When the reaction O-H* + BuCCH → O-(BuCCH·H)* (BuCCH = 1-hexyne) on amorphous Al2O3 with 7.2 OH/nm² (1.11 nm² cell) is calculated with r2SCAN+rVV10 (remark: not checked against measurements; includes a surface proton's move; one patch of a glass that a learned potential made; other bonds change too; the slab has a lower form), the ΔE_rxn (separated reactants → adsorbed products) is -0.87 eV.

We ran r2SCAN+rVV10 on the reaction Hf-N + H2O → Hf-OH + H-N of one molecule with one Hf-N bond in Hf2Si2O5N2 in non-crystalline form (at one 2.17 Å bond picked as typical, with the attacked Hf bonded to 3 N and 5 O, and the leaving N to 1 Si and 3 Hf at angles of 90°, 109° and 125° to the bond) (remark: this method missed its lab check on reaction energies; a learned potential made the glass; other bonds change too; the search is unsure in glasses with a metal; the attacked bond doesn't fully break) and found that its energy change on reaction, starting from the free gas and the gas-free glass (negative when favoured) is 0.28 eV.

When the etch step (*Si)SiCl3 + *Ge-Cl → *Si-*Ge + SiCl4(g), where the two that stay were already bonded before the step (SiCl4 leaving, with a neighbour's Cl; once the site has reacted with 2 HCl) on Cl-terminated Si0.5Ge0.5(100)-(2×1) surface with one Cl per dimer atom (1.22 nm² cell) is calculated with HSE06-D3(BJ)//r2SCAN+rVV10 with a ωB97M-V cluster correction (remark: r2SCAN+rVV10 missed its lab check on desorption; includes the strain of a crowded layer; one random arrangement of the alloy), the overall reaction energy to the desorbed products is 0.71 eV and the product desorption energy is 0.38 eV.

We ran HSE06-D3(BJ)//r2SCAN+rVV10 on the reaction N-H* + SiMe3(OMe) → N-SiMe3* + MeOH (SiMe3(OMe) = methoxytrimethylsilane) on NH2/NH-terminated amorphous Si3N4 (4.3 NH2/nm², 4.3 NH/nm²) (1.16 nm² cell) (remark: not checked against measurements; its edge-sharing tetrahedra may be unusually reactive; one patch of a glass that a learned potential made; the slab has a lower form) and found that its ΔE_rxn (separated reactants → adsorbed products) is -0.41 eV, its reaction energy from the separated reactants to the separated products is -0.02 eV and its desorption energy of the gaseous by-product is 0.39 eV.

When CF* → C* + F* on Ru(0001) is calculated with optB88-vdW//rev-vdW-DF2 (remark: not checked against measurements), the energy change of the surface reaction, each species adsorbed on its own is -0.36 eV.

We ran RPBE//rev-vdW-DF2 on the dissociation of SiBrI* into SiI* and Br* on the Si-terminated TiSi(210) surface (lattice parameters b < c < a) (remark: not checked against measurements) and found that its energy change of the surface reaction, each species adsorbed on its own is 0.03 eV.

We ran RPBE//r2SCAN+rVV10 on the reaction RuO4 → RuO3* + O* (dissociative adsorption) on Al(111) clean surface (1.10 nm² cell) (remark: not checked against measurements; other bonds change too) and found that its energy of the product relative to the separated reactants is -8.04 eV.

When the splitting of surface-bound SiH2Cl2 into surface-bound SiHCl2 and H on the Co/Si-terminated (100) face of CoSi already carrying 8.5 adsorbed chlorine atoms per square nanometer (1.17 nm² cell) is calculated with RPBE//rev-vdW-DF2 (remark: not checked against measurements; the surface itself rearranges; it may split as it lands; the layer rearranges into a higher form than its reference, and a lower one may exist; the products may have a lower form, or attract), the energy change of the surface reaction, each species adsorbed on its own is 2.20 eV.

When the reaction HBr* → Br* + H* on Mo(110) precovered with 3.6 Br per nm² (1.12 nm² cell) is calculated with rev-vdW-DF2 (remark: not checked against measurements), the energy change of the surface reaction, each species adsorbed on its own is -2.32 eV.

When the reaction Br* + H* → HBr(g) (recombinative desorption) at two bonded surface atoms (Ge-Br and Ge-H) on otherwise H-covered Ge(110) (1.36 nm² cell) is calculated with RPBE//r2SCAN+rVV10 (remark: not checked against measurements), the reaction energy ΔEr to the isolated products is 1.46 eV, the surface reaction energy excluding product desorption is 1.59 eV and the desorption energy of the gaseous product is -0.13 eV.

When Ti(CH3)Br3* + H* → TiBr3* + CH4* over the Al-terminated γ-TiAl (110) surface is calculated with rev-vdW-DF2 (remark: this method puts whole depositions too far uphill), the energy change of the surface reaction, each species adsorbed on its own is 0.21 eV.

We ran RPBE//rev-vdW-DF2 on CH3CH2CH2CH* → CH3CH2CH2C* + H* on the Sc/Si-terminated ScSi(010) surface (lattice constants c < a < b) (remark: not checked against measurements; the program warned about an electronic state) and found that its energy change of the surface reaction, each species adsorbed on its own is -0.17 eV.

When the surface reaction Si2Cl6* → 2 SiCl3* over the Si-terminated (112) plane of tetragonal MoSi2 is calculated with rev-vdW-DF2 (remark: not checked against measurements), the energy change of the surface reaction, each species adsorbed on its own is -1.70 eV.

We ran HSE06-D3(BJ)//r2SCAN+rVV10 on the reaction HfCl3* → HfCl2* + Cl* (further dissociation; following HfCl4 → HfCl3* + Cl*; the grafted Hf is bonded to two O of the surface) on clean monoclinic ZrO2(-111) (1.33 nm² cell) (remark: not checked against measurements) and found that its energy of the products relative to the reactants is 0.59 eV and its energy of reaction to the product, lowest-energy site found is 0.37 eV.

We ran r2SCAN+rVV10//rev-vdW-DF2 on CH3CH(a) → CH2CH(a) + H(a) on the Al-terminated (110) face of Al3Ti (remark: not checked against measurements) and found that its energy change of the surface reaction, each species adsorbed on its own is 0.40 eV.

We ran r2SCAN+rVV10 on the reaction Hf(NMe2)4 → C8H23HfN4* + H* (by C-H scission; Hf(NMe2)4 = tetrakis(dimethylamido)hafnium) at a full inhibitor layer of butylphosphonic acid (bound by BuPO3H2 → PC4H10O3* + H*; 3.8 per nm²) on bare C54-TiSi2(001) slab (1.57 nm² cell) (remark: not checked against measurements; the slab has a lower form) and found that its ΔE_rxn (separated reactants → adsorbed products) is 0.22 eV.